Simulation summary

Task: estimate the rMS-RPBEl result for MgRh2Zn [Fm-3m].
Answer: V/N 14.1 Å³ per atom

Q: What does PET-OMat-S (machine-learned potential) give for Ga2Al3As4P [R3m]?
A: The minimum optical phonon frequency ω_min at the Γ point (imaginary modes negative) is 48.62 cm-1, the Tr(κL)/3 at 300 K is 26.67 W/mK, the lattice thermal conductivity κ⊥ (normal to c) at 300 K is 32.26 W/mK, the lattice thermal conductivity parallel to c (300 K) is 15.48 W/mK and the average lattice thermal conductivity of the isotopically pure crystal at 300 K is 26.91 W/mK.

Task: estimate the TASK result for HfNi5 [Cmmm] (+3% (100) biaxial strain, out-of-plane dimension fixed) (remark: doubtful: the average over energy may be far from the value at the Fermi level itself, and can even change the other way).
Answer: N(E) within ~0.2 eV of EF 0.997 states/eV per atom

Q: What does HSE06+D3 give for bismuth selenobromide [P6_3mc]?
A: The V/N is 32.3 Å³ per atom.

Q: What does r²SCAN give for Ru3Zr2Si [P-3m1]?
A: The Hill shear modulus is 101.7 GPa, the Hill-averaged Young's modulus is 264.1 GPa, the highest Γ-point phonon frequency of the simulation cell is 250.2 cm-1, the formation energy referenced to the Pm-3m phases of RuSi and RuZr is -37.68 meV atom⁻¹, the Poisson's ratio from the Hill-averaged bulk and shear moduli is 0.298 and the aggregate compressional wave velocity VP is 6.244 km s⁻¹.

Q: What does r²SCAN give for WZrTa2Ge2 [I4mm]?
A: The N(E) within ~0.2 eV of EF is 0.521 states/eV per atom.

Q: What does HSE06 give for Cs3LuBrCl5 [P1]?
A: The calculated band gap is 5.90 eV.

Q: What does PET-OMat-S (machine-learned potential) give for Ta2BeNb3 [R-3m]?
A: The bulk elastic modulus is 163 GPa.

Task: estimate the r²SCAN+rVV10 result for MoPt2Se4Te2 [P-3m1].
Answer: magnetization M 0.27 μB/atom

Task: estimate the r²SCAN result for NaHClBr [Cm] (biaxially strained by +0.75% in the (100) plane).
Answer: calculated lowest direct bandgap 5.309 eV

Task: estimate the HSEsol result for LiSeSbS [Pm] ([001]–[010] shear strain: +1.5%) (remark: doubtful: the k-points may have missed a band edge, or a crossing of bands).
Answer: calculated band gap 0.18 eV

Task: estimate the PET-OMAD-S (machine-learned potential) result for Ga3Al2N4Sb [R3m].
Answer: minimum optical phonon frequency ω_min at the Γ point (imaginary modes negative) 29.93 cm-1

Task: estimate the LDA result for Ge3Sn3C2 [R3m].
Answer: N(E) within ~0.2 eV of EF 0.189 states/eV per atom

Q: What does PBEsol give for TiCuZnIn [F-43m]?
A: The E_f is -0.06 eV per atom.

Q: What does LDA give for MoPd4 [R-3m] (+1.5% (0001) biaxial strain, out-of-plane dimension fixed)?
A: The calculated band gap is 0.00 eV.

Task: estimate the PET-MAD-S 1.6 (machine-learned potential) result for Cd4SSeTe2 [R3m] (biaxially strained by -0.5% in the (0001) plane) (remark: without LO-TO splitting).
Answer: highest optical phonon frequency at Γ 265 cm-1

Q: What does PET-OMAD-S (machine-learned potential) give for Zr2N2O [I4/mmm] (remark: without LO-TO splitting)?
A: The highest optical phonon frequency at Γ is 735 cm-1.

Task: estimate the r²SCAN result for B2Al3As5 [I-4m2] (remark: doubtful).
Answer: ⟨ε∞⟩ 9.393 and static refractive index n(0) averaged over directions 3.065

Q: What does r²SCAN give for GaB4As4Sb [I-4]?
A: The ⟨ε∞⟩ is 10.60 and the static refractive index n(0) averaged over directions is 3.256.

Q: What does HSE06 give for ZnGa2SnN4 [I-42m] (in the unit cell of ZnGa2GeN4)?
A: The calculated lowest direct bandgap is 2.415 eV.

Q: What does PBEsol give for wolframite InTaO4 [P2/c] (+4.5% shear strain between [100] and [010])?
A: The elastic strain energy is 5.461 meV atom⁻¹ and the τ is 3.213 GPa.

Q: What does PBEsol give for Cs2LiAlCl6 [Fm-3m] (biaxially strained by +1.5% in the (111) plane) (remark: without LO-TO splitting)?
A: The highest optical phonon frequency at Γ is 333 cm-1.

Task: estimate the r²SCAN result for AgSbF4 [P4/mmm].
Answer: harmonic average of the effective mass of holes over crystal directions 1.655 m₀

Q: What does rev-vdW-DF2 give for Ge2PtS2Te [P3m1]?
A: The V/N is 20.9 Å³ per atom.

Q: What does r²SCAN give for GaAlB2N4 [R3m] (biaxially strained by -0.5% in the (0001) plane)?
A: The lattice parameter along the a axis is 2.853 Å, the c lattice constant is 28.34 Å, the volumetric mass density is 4.347 g/cm3, the mean nearest-neighbor separation is 1.661 Å, the distance from gallium to the closest atom in its first coordination shell is 1.856 Å and the distance from Ga to its farthest first-shell neighbor is 1.934 Å.

Q: What does optB88-vdW give for cobalt distannide [Fm-3m]?
A: The N(E) within ~0.2 eV of EF is 0.667 states/eV per atom and the mean Fermi speed is 4.914 10⁵ m/s.

Task: estimate the r²SCAN result for AgZn3InTe5 [P1].
Answer: E_f -0.47 eV per atom

Task: estimate the optB88-vdW result for SrSb [Immm].
Answer: V/N 39.3 Å³ per atom

Q: What does r²SCAN give for Cu4MnSe4 [I-42m]?
A: The E_f is -0.35 eV per atom.

Task: estimate the LDA result for beta-TaNO.
Answer: E_f -2.34 eV per atom

Task: estimate the MACE-MPA-0 (machine-learned potential) result for TaCoSi [Cmcm].
Answer: V/N 13.3 Å³ per atom

Task: estimate the LAK result for Sc2AsS [R-3m].
Answer: E_f -1.74 eV per atom